DFT results

hydroxylated (0001) surface of α-Al2O3 at a bridging OH coverage of 15.3 nm⁻², band of the O-H stretch of hydrogen-bonded OH bonded to two Al (one mode per cell) at the reacting site after the step O-H* + SiH3(NSi2H6) → O-SiH3* + disilazane, cell area 1.4 nm²
functional: PBEsol
remark: the product may have lower forms
mean length of the bonds involved in the stretch: 0.975 Å

borosilicate glass with four B to 15 Si (modelled as Si30B8O72), reaction Si-O + H2 → Si-H + H-O of one molecule with one Si-O bond, at one 1.62 Å bond picked for a low transition state, with the attacked Si bonded to 4 O, and the leaving O to 1 B and 1 Si at an angle of 136° to the bond, at the transition state
functional: r²SCAN+rVV10
remark: the glass is a bond-switching model
Bader atomic charge Q of the attacked silicon centre: 3.21 e
partial charge (Bader) on the leaving O: -1.52 e
QTAIM charge of the molecule's attacking H atom: -0.58 e
q_Bader(transferred H): 0.54 e

NiF2(110), top Ni atom (originally bonded to 5 F) carrying 2 NH3, 1.20 nm² cell
functional: r²SCAN+rVV10
Ni Bader charge: 1.37 e
total ligand charge by Bader partitioning: 0.28 e
displacement of the Ni atom away from the surface: 0.99 Å
shortest bond length between the Ni atom and the surface: 2.04 Å
number of surface bonds retained by the Ni atom: 4

wurtzite gallium nitride, Li–Be defect pair (Li_i–Be_Ga), lowest-energy configuration for each charge state
functional: HSE06
remark: not checked against measurements
formation energy relative to the unstrained crystal at -1.5% hydrostatic volume strain, defect charge 0: -62 meV
formation energy relative to the unstrained crystal at +1.5% hydrostatic volume strain, defect charge 0: 56 meV
strain-induced shift in formation energy under -2% in-plane biaxial strain on (001), charge state q = 0: -146 meV
strain-induced shift in formation energy under +2% in-plane biaxial strain on (001), charge state q = 0: 103 meV
E_form(ε = -1%) − E_form(ε = 0), uniaxial σ ∥ [100], q = 0, lowest-energy orientation: -23 meV
E_form(ε = +1%) − E_form(ε = 0), uniaxial σ ∥ [100], q = 0, lowest-energy orientation: 19 meV

amorphous phase of In-Ga-Zn-O with 2:1:2 cation stoichiometry, Zn atom (bonded to 5 O; 2.63 Å from the defect) at interstitial H (charge -1; as a hydroxyl; nearest metals In at 2.6 Å, Zn at 2.6 Å, Zn at 2.6 Å, In at 2.7 Å and In at 2.8 Å)
functional: r²SCAN
remark: not checked against measurements; a learned potential made the glass; it may ionize in a larger cell; metals trap two of the electrons, and in HSE06 such forms are almost never as stable as charge +1; without the cell's charged background, about 0.2 eV higher per unit of positive charge; with the core hole its sign may differ
Zn 1s binding energy shift in the initial-state approximation, relative to the Zn mean in the pristine film: -0.12 eV
initial-state contribution to the Zn 1s binding energy shift, referenced to the same atom with no defect present: -0.02 eV

Me-amd adsorbed on Ru(10-15) precovered with 17.7 Si per nm², 1.69 nm² cell, Me-amd: N,N'-dimethylacetamidinate
functional: RPBE//rev-vdW-DF2
remark: the same calculation in rev-vdW-DF2 missed its lab check on clean surfaces; the surface itself rearranges; the layer rearranges into a lower form than its reference; the layer is metastable; the clean surface's cell may differ in width
shift in adsorption energy vs. the clean surface (positive if weaker): 0.37 eV

baddeleyite (zirconium dioxide), Ti–Ge defect pair (Ti_Zr–Ge_Zr), +1 charge state, S = 1/2, symmetry close to C1
functional: r²SCAN on HSE06 geometries
remark: a lower, rearranged state exists
spin population summed over all Ge atoms: -0.01 electrons
spin population summed over all O atoms: 1.05 electrons
spin population summed over all Ti atoms: -0.03 electrons
spin population summed over all Zr atoms: -0.01 electrons

the gas-phase abstraction Rh(EtCp)(cod) + H → Rh(cyclo[C(CHCH3)CHCHCHCH])(cod) + H2, cod: 1,5-cyclooctadiene
functional: transition-state theory with Eckart tunneling on ωB97M-V//ωB97X-D3(BJ)
remark: not checked against measurements
log10 of the high-pressure-limit rate constant (cm³ molecule⁻¹ s⁻¹) at 100 °C: -13.1
log10 of the high-pressure-limit rate constant (cm³ molecule⁻¹ s⁻¹) at 200 °C: -12.6
log10 of the high-pressure-limit rate constant (cm³ molecule⁻¹ s⁻¹) at 300 °C: -12.3
log10 of the high-pressure-limit rate constant (cm³ molecule⁻¹ s⁻¹) at 400 °C: -12.0

a-Ga2O3, O atom (bonded to 3 Ga; 2.45 Å from the defect) at an O vacancy (charge +2; the missing O was bonded to 3 Ga; nearest metals Ga at 1.8 Å, Ga at 2.1 Å, Ga at 2.4 Å, Ga at 2.8 Å and Ga at 3.3 Å)
functional: r²SCAN
remark: not checked against measurements; a learned potential made the glass; the structure isn't a minimum in HSE06; includes a lasting rearrangement of the glass; without the cell's charged background, about 0.2 eV higher per unit of positive charge; with the core hole its sign may differ
O 1s binding energy shift in the initial-state approximation, relative to the O mean in the pristine film: 0.02 eV
initial-state contribution to the O 1s binding energy shift, referenced to the same atom with no defect present: 0.01 eV

α-quartz SiO2(10-10) with 7.6 vicinal silanols per nm², C atom (in C5H16NSi, which has no bond to the surface; bonded to 3 H and N; one of 2 alike) of reacted SiMe3(NMe2) (turned into C5H16NSi (with H from the slab, with no bond to the surface)), coverage 0.76 per nm²
functional: r²SCAN+rVV10
remark: other products may be lower
bonded C–H distance: 1.09 Å
bonded C–N distance: 1.48 Å
height z (z = 0 at the top heavy atom of the adsorbate-free surface): 2.1 Å

Rh(CH2CHCH2)(CO)2* → Rh(CH2CHCH)(CO)2* + H* on Al/Rh-terminated RhAl(110) with 4.0 preadsorbed C2H5 per nm², surface cell area 1.01 nm²
functional: harmonic transition-state theory on rev-vdW-DF2
remark: this method missed its lab check on clean surfaces' barriers; the barrier may be too high, as the path starts above the reactants' lowest state; the layer rearranges into a higher form than its reference, and a lower one may exist; may be too fast, as any rise to the separated fragments isn't counted
log10 of the unblocked reaction probability per gas-surface encounter at 300 °C (no blocking by the layer): 0.0

scission by HF(aq) with H3PO4(aq) of the Si–N bond in the Si(NH2)3-NH2 cluster model of SiN_x, explicit solvation by 3 extra waters, 1 molar etchant in preassociated form, associative channel, distinct from the lowest channel identified
functional: PBE0-D3(BJ)/SMD//B3LYP-D4
remark: this method missed its lab check; rough, as a constrained structure stands in for a saddle; ωB97M-V's Si-N barriers are far below those from measured etch rates
free energy of activation ΔG_act (25 °C, max. rise from reactants or any prior minimum): 40.1 kJ/mol

In at the Σ13 (510)[001] symmetric tilt grain boundary in bcc Mo, solute swapped for a Mo atom 3.0 Å from the plane of the boundary, one per 0.76 nm² of boundary area
functional: r²SCAN
remark: this method missed its lab check
segregation energy relative to a substitutional site in bulk Mo (negative = favorable segregation): 0.08 eV

β-Si3N4(0001) with 6.0 F and 6.0 NH per nm², ligand transfer F* + SOCl2 → Cl* + SOFCl, which hands Cl to a top Si atom (originally bonded to 3 N and 1 F), 1.50 nm² cell
functional: r²SCAN+rVV10
change in zero-point energy from the adsorbed state to the transition state: -0.03 eV
zero-point energy correction to the transition-state energy, relative to the separated reactants: -0.01 eV
zero-point correction to the adsorption energy before reaction: 0.02 eV
zero-point correction to ΔEr, non-interacting reactants to non-interacting products: -0.01 eV

OOH adsorbed on Ir(111) precovered with 9.7 O per nm², 1.03 nm² cell
functional: r²SCAN+rVV10//rev-vdW-DF2
remark: the same calculation in rev-vdW-DF2 missed its lab check on clean surfaces; the layer rearranges into a higher form than its reference, and a lower one may exist; the search may have missed a lower arrangement of the layer
reaction energy of formation from gaseous H2O and gaseous H2: 3.73 eV

Ga-Zn-O in the amorphous phase (Ga:Zn at. ratio 1:1), O atom (of a hydroxyl; neighbours Ga at 1.86 Å (which has 4 O), Zn at 1.95 Å (4 O); H at 0.973 Å; 0.97 Å from the defect) at interstitial H (charge +1; as a hydroxyl; nearest metals Ga at 2.4 Å, Zn at 2.6 Å, Zn at 2.9 Å, Ga at 3.2 Å and Zn at 3.2 Å), 1 eV line broadening, absolute energy scale set by the measured peak of ZnO
functional: r²SCAN with half a core hole
remark: not checked against measurements; a learned potential made the glass; includes a lasting rearrangement of the glass
X-ray absorption cross-section σ at O K-edge peak 1 of 2: 1.75 Mb
maximum cross-section σ_max of O K-edge absorption peak 2 of 2: 0.57 Mb